Task: estimate the HSE06 on r2SCAN geometries result for an O atom (bonded to 2 In and 1 Zn; 2.13 Å from the defect) at interstitial H (charge +1; as a hydroxyl; nearest metals Zn at 2.2 Å, Ga at 2.4 Å, In at 2.7 Å, Ga at 2.8 Å and In at 2.9 Å) in amorphous InGaZnO4 (remark: such values missed their lab check; a learned potential made the glass).
Answer: ¹⁷O quadrupole coupling C_Q (eQV_zz/h) 5.22 MHz

Task: estimate the ωB97M-V//ωB97X-D3(BJ) result for gaseous FeCl⁺ (cation of: iron monochloride).
Answer: multiplicity of the most stable spin state 5

Q: What does HSE06 give for an ordinary carbon-carbon bond near the boundary between SiO2 and the polar faces of the 4H polytype of SiC (model 4) (1.1 Å into the 4H-SiC from interface 1, the Si face, (0001), of 4H-SiC against SiO2, at a site bonded to 1 C + 3 Si, Fermi level at the VBM of 4H-SiC) (remark: one site in one model; the defect moves or rebonds away from this site; not checked against measurements)?
A: The formation energy from the neutral site as built, charge +2 is -0.19 eV and the formation energy from the neutral site as built, charge +1 is 0.89 eV.

Task: estimate the r2SCAN+rVV10//rev-vdW-DF2 result for the elementary step CCCC* → CCC* + C* on NiSi(111) with mixed Ni/Si termination (remark: not checked against measurements; the surface itself rearranges).
Answer: reaction energy at infinite separation of the adsorbed species -0.32 eV

Q: What does PBEsol give for As at an interstitial site in Ge-I (charge state -1) (remark: from a small supercell, whose images affect the defect strongly)?
A: The shortest As–Ge interatomic distance is 2.40 Å, the distance between As and its 2nd closest neighboring Ge atom is 2.43 Å, the distance between As and its 3rd closest Ge neighbor is 2.44 Å, the d(As–Ge) for the 4th nearest Ge atom is 3.01 Å, the d(As–Ge) for the 5th nearest Ge atom is 3.09 Å and the d(As–Ge) for the 6th nearest Ge atom is 3.14 Å.

Q: What does PBEsol on r2SCAN geometries give for 1/3[20-2-1](01-12) slip in Ga2O3 in No. 167 (d = 1.43 Å between the atomic planes on either side of the cut) (remark: not checked against measurements; the true top may lie between two points)?
A: The unstable stacking fault energy γ_usf with in-plane relaxation also allowed is 3821 mJ/m².

Task: estimate the HSE06 on r2SCAN geometries result for InGaZnO4:Ti (R3m, 11.1% substitution on the Ga site, [Ti] = 1.4×10²¹ cm⁻³) (Ga/Zn layer-ordered crystal, periodic neutral dopants, pristine r2SCAN cell, no SOC) (remark: this method missed its lab check).
Answer: calculated shift in band-gap energy when the undoped host is given as many electrons, balanced by a uniform positive background charge -0.130 eV, blue shift of the absorption edge of the undoped host at the same electron concentration in jellium 1.257 eV, optical effective mass for the same electron doping modelled by a uniform neutralising background instead of dopants 0.443 mₑ and unscreened Drude plasma energy with the dopants replaced by jellium at the same free-electron density 2.06 eV

Q: What does RPBE//rev-vdW-DF2 give for the reaction MoO2Cl2* + B* → MoO2Cl* + BCl* on Mo(111) (remark: the barrier may be too low, as DFT didn't follow the whole path)?
A: The activation energy relative to the separately adsorbed reactants is 0.81 eV.

Q: What does PBEsol give for vacancies created by randomly removing W atoms in CW in No. 187 (c = 2.9/100 per lattice site, or 6% relative to W sites only)?
A: The minimum interatomic distance r_min for W-W pairs is 2.79 Å, the minimum interatomic distance r_min for W-C pairs is 2.09 Å and the minimum interatomic distance r_min for C-C pairs is 2.60 Å.

Q: What does r2SCAN-D4//ωB97X-D3(BJ) give for gaseous IrF5 (remark: a ground state's spin is unsure; strong spin-orbit coupling is left out)?
A: The energy of the quintet relative to the triplet is -8.6 kJ/mol.

Task: estimate the r2SCAN with half a core hole result for an O atom (neighbours Ga at 1.87 Å (which has 5 O), In at 2.18 Å (5 O), In at 2.25 Å (6 O), In at 2.30 Å (5 O)) in amorphous 3:1:1 indium-gallium-zinc oxide (defect-free quenched configuration #3, spectral broadening 1 eV, measured ZnO peak used as the energy calibration standard) (remark: such values missed their lab check; a learned potential made the glass).
Answer: photon energy at which the O K-edge absorption cross section first reaches 0.25 Mb 531.94 eV, center of mass of the O K-edge XAS spectrum between 528 and 548 eV 538.69 eV, O K-edge NEXAFS peak position (1st of 3) 535.4 eV, photon energy of O K-edge absorption peak 2 of 3 538.5 eV and O K-edge photoabsorption peak location (no. 3 of 3) 546.8 eV

Q: What does r²SCAN give for O-site F next to Hf-site Si in monoclinic HfO2 in No. 14 (charge state +1, at the O site coordinated by 3 Hf at 2.04–2.14 Å) (remark: such values missed their lab check)?
A: The initial-state O 1s BE shift vs. pristine bulk (one atom, 3.2 Å from defect center) is 0.23 eV, the initial-state O 1s BE shift vs. pristine bulk (one atom, 3.4 Å from defect center) is 0.12 eV, the initial-state O 1s BE shift vs. pristine bulk (one atom, 3.6 Å from defect center) is 0.06 eV, the initial-state O 1s BE shift vs. pristine bulk (one atom, 3.7 Å from defect center) is 0.21 eV, the initial-state O 1s ΔBE referenced to the defect-free host (1 atom, distance to defect center 3.8 Å, algebraic minimum over 2 nonequivalent sites at that distance) is 0.12 eV and the O 1s BE shift vs. defect-free bulk in the initial-state approximation (single atom 3.8 Å from the defect centre, higher-valued of 2 environments at this distance) is 0.19 eV.

Q: What does harmonic transition-state theory on RPBE//rev-vdW-DF2 give for the surface reaction SiF2I2* → SiF2I* + I* on the Ni-terminated δ-Ni2Si(100) surface (axes b < a < c)?
A: The base-10 logarithm of the forward reaction rate constant in s⁻¹ at 200 °C is 8.9, the base-10 logarithm of the forward reaction rate constant in s⁻¹ at 300 °C is 9.5, the base-10 logarithm of the forward reaction rate constant in s⁻¹ at 400 °C is 10.0 and the log10 γ at 300 °C, γ = reaction probability per gas-surface collision is -4.4.

Q: What does PBEsol ΔSCF on r2SCAN+rVV10 geometries give for a Si atom (bonded to 2 N and 2 C) of intact adsorbed SiMe2(NMe2)2 on p(2×2)-O/Ir(111) (0.25 ML, fcc hollow) (surface concentration Γ = 0.98 nm⁻²) (remark: its lab check passed, but had no case like this; the hole is probably overscreened in this small cell)?
A: The Si 2p3/2 binding energy (referenced to the Fermi level, calibrated to one measured line) is 100.91 eV.

Task: estimate the r2SCAN-D4//ωB97X-D3(BJ) result for O-atom loss on electron ionization of gaseous N2O (products: N2⁺ + O + 2 e⁻) (parent molecule: nitrous oxide).
Answer: thermochemical threshold at 0 K 17.78 eV

Q: What does r2SCAN+rVV10 give for one Pt atom on a free-standing pristine ZrS2 monolayer with the octahedral 1T structure (at the relaxed adatom position) (remark: this method missed its lab check)?
A: The d⊥ from the sheet mid-plane is 1.92 Å.

Q: What does r2SCAN molecular dynamics give for the recoil ejection of P from the surface of pristine (110) facet of GaP (PKA: P with 3 P–Ga bonds to the surface, depth from topmost atom: 0.01 Å, E_PKA = 8.15 eV, direction: outward normal, cell: 1.25 nm², temperature: 0 K, one trajectory)?
A: The highest force resisting the escape of P from the surface is 4.07 eV/Å, the upward displacement of the P atom at maximum force is 1.16 Å, the outgoing angle θ_out measured from the normal as the P gets clear of the surface is 38 degrees, the parallel kinetic energy E∥ of P on clearing the surface is 0.46 eV, the kinetic energy of the substrate when P clears the surface is 0.40 eV and the maximum displacement magnitude among slab atoms when the P recoil has just cleared the surface is 0.61 Å.

Q: What does rev-vdW-DF2 give for CCCCC* → CCC* + C2* on Al-terminated RuAl(100) (remark: not checked against measurements)?
A: The reaction energy at infinite separation of the adsorbed species is 0.95 eV.

Q: What does r²SCAN give for an O atom (bonded to 2 In and 1 Zn; 3.79 Å from the defect) at interstitial H (charge -1; as a hydroxyl; nearest metals Zn at 2.4 Å, Zn at 2.5 Å, Zn at 2.5 Å, Ga at 2.7 Å and In at 2.8 Å) in amorphous 5:1:6 indium-gallium-zinc oxide (remark: not checked against measurements; a learned potential made the glass; it may ionize in a larger cell; metals trap two of the electrons, and in HSE06 such forms are almost never as stable as charge +1; includes a lasting rearrangement of the glass; without the cell's charged background, about 0.2 eV higher per unit of positive charge; with the core hole its sign may differ)?
A: The initial-state O 1s binding energy relative to the average for oxygen in the defect-free film is -0.48 eV and the initial-state O 1s core-level binding energy shift relative to the same atom in the defect-free structure is -0.14 eV.

Task: estimate the B2GP-PLYP-D3(BJ)//ωB97X-D3(BJ) result for the gas-phase dissociative ionization e⁻ + GaCl(OMe) → Ga(OMe) + Cl⁺ + 2 e⁻ (remark: not checked against measurements).
Answer: thermochemical threshold at 0 K 15.00 eV

Q: What does PBE0-D3(BJ)//ωB97X-D3(BJ) give for the gas-phase dissociative electron attachment e⁻ + AcOMe → CH3CO⁻ + OCH3 (parent molecule: methyl acetate) (remark: not checked against measurements)?
A: The thermochemical threshold at 0 K is 3.85 eV.

Task: estimate the PBEsol at r2SCAN's lattice result for an Al substitutional next to F at an interstitial site in Si-I (charge state 0, C1 symmetry).
Answer: F–Si bond length at the defect (64-site supercell, single k-point) 1.718 Å and Al–F bond length at the defect (64-site supercell, single k-point) 1.813 Å

Task: estimate the HSE06 result for Ga-site Sc in cubic AsGa (charge-neutral) (remark: from a small supercell, whose images affect the defect strongly).
Answer: diagonal element of the isotropic on-site force-constant matrix of Sc 10.3 eV/Å²

Q: What does r²SCAN give for an O atom (bonded to 1 Ga and 3 Zn; 2.61 Å from the defect) at an O vacancy holding one H (charge -1; as H on metal; the missing O was bonded to 2 Ga and 1 Zn; nearest metals Ga at 1.8 Å, Zn at 2.0 Å, Ga at 2.4 Å, Zn at 2.5 Å and Zn at 3.1 Å) in amorphous 1:3:6 indium-gallium-zinc oxide (remark: not checked against measurements; a learned potential made the glass; it may ionize in a larger cell; metals trap two of the electrons, and in HSE06 such forms are almost never as stable as charge +1; without the cell's charged background, about 0.2 eV higher per unit of positive charge; with the core hole its sign may differ)?
A: The initial-state O 1s binding energy relative to the average for oxygen in the defect-free film is 0.14 eV and the initial-state O 1s core-level binding energy shift relative to the same atom in the defect-free structure is -0.05 eV.